DFT results

| formula | symmetry | method | result |
|---|---|---|---|
| Cl$_5$LiPuRb | C2/c, No. 15 | r2SCAN+rVV10 | distance to the next valence band of its spin 0.00 eV; distance to the valence top of the other spin 2.51 eV |
| GaIrO$_5$Sr | C2/c, No. 15 | r²SCAN | distance to the next valence band of its spin 0.00 eV |
| monoclinic FrUI6 | No. 5 | r2SCAN+U | distance to the next valence band of its spin 0.05 eV |
| perovskite CaCrO$_3$ | - | r2SCAN+U | distance to the next valence band of its spin 0.00 eV |
| C8H24Ge4MnN2S10 | I-4 | r2SCAN+rVV10 | distance to the next valence band of its spin 0.32 eV |
| Ba$_2$K$_3$O$_6$Pu | C2/m, No. 12 | r²SCAN | distance to the next valence band of its spin 0.00 eV |
| GdBiO2S | P3m1 | r²SCAN | distance to the next valence band of its spin 0.38 eV |
| Cr$_2$F$_{10}$Xe | P$\bar{1}$, No. 2 | r2SCAN+U+rVV10 | distance to the next valence band of its spin 0.00 eV; distance to the valence top of the other spin 0.01 eV |
| Ac$_2$CeRb$_3$Te$_6$ | C2/m, No. 12 | r2SCAN+rVV10 | distance to the next valence band of its spin 0.82 eV; distance to the valence top of the other spin 0.79 eV |
| Ba5IrBr5 | C2/m | r2SCAN+rVV10 | distance to the next valence band of its spin 0.00 eV |
| Cl$_4$Fr$_2$Ni | I4/mmm, No. 139 | r2SCAN+U+rVV10 | distance to the next valence band of its spin 0.00 eV |
| Na3LiPu3S8 | R-3m | r²SCAN | distance to the next valence band of its spin 0.09 eV |
| AcCsMnS$_4$ | P2$_1$/m, No. 11 | r2SCAN+rVV10 | distance to the next valence band of its spin 0.08 eV |
| I$_3$RbTi | C2/m, No. 12 | r2SCAN+U+rVV10 | distance to the next valence band of its spin 0.04 eV |
| BaF$_5$Ni | Immm, No. 71 | r2SCAN+U | distance to the next valence band of its spin 0.07 eV |
| SrHgNpI6 | P312 | r2SCAN+rVV10 | distance to the next valence band of its spin 0.12 eV |
| Na2V(SO4)F3 | P-1 | r2SCAN+U | distance to the next valence band of its spin 0.35 eV; distance to the valence top of the other spin 0.11 eV |
| TlMnBr3 | Pnma | r2SCAN+U+rVV10 | distance to the next valence band of its spin 0.01 eV |
| defect chalcopyrite cobalt thiogallate | - | r²SCAN | distance to the next valence band of its spin 0.07 eV |
| CsLi2OsCl8 | P-1 | r2SCAN+rVV10 | distance to the next valence band of its spin 0.01 eV |
| CuF$_2$MoO$_3$ | P2$_1$/m, No. 11 | r²SCAN | distance to the next valence band of its spin 0.00 eV |
| CaNiO$_8$P$_2$Sr | P$\bar{1}$, No. 2 | r2SCAN+U | distance to the next valence band of its spin 0.03 eV |
| ScCrPoO6 | P-31c | r²SCAN | distance to the next valence band of its spin 0.00 eV |
| Cl$_6$K$_3$Pu | R$\bar{3}$, No. 148 | r2SCAN+rVV10 | distance to the next valence band of its spin 0.09 eV; distance to the valence top of the other spin 2.77 eV |